compound, space group, case, method, "near-Fermi-level density of states (DOS, window half-width ≈ 0.2 eV) [states/eV per atom]"
Mo2Co, Fm-3m, at 4 GPa, r2SCAN, 1.191